DFT results

1. Lu2Rh3Al9 (Cmcm, No. 63): r2SCAN E_form -0.87 eV/atom
2. Co2(AsO4)Cl (P21/m): PBEsol calculated band-gap energy 0.20 eV
3. ZnBeGe2N4 (Pmn21, No. 31): r2SCAN high-frequency dielectric constant ε∞ (r2SCAN) 5.23
4. Mn6Si2B (P-62m), (10-10) surface: r2SCAN surface energy per unit area 2.10 J/m2